crystal  case  method  remark  Bader partial charge on the reacting W atom in the transition-state structure [e]  Bader partial charge on the reacting Mo atom in the transition-state structure [e]  Bader partial charge on the reacting F atom in the transition-state structure [e]
pristine W(110)  reaction MoOF4 → MoOF3* + F*, 1.13 nm² cell  r2SCAN+rVV10  other bonds change too  0.26  1.89  -0.70